Calculations on TiHf₂O₆ [P4₂/mnm, No. 136] with HSE06, with a core hole yield a range of the O 1s binding energies over the sites in HSE06 of 0.18 eV.

Calculations on AlVMoO7 [Pnma] (element: O) with HSE06, with a core hole yield a range of the O 1s binding energies over the sites in HSE06 of 0.39 eV.

With HSE06, with a core hole, we obtain for Al₂Sr₃O₆ [I4/mmm, No. 139] a range of the O 1s binding energies over the sites in HSE06 of 0.16 eV.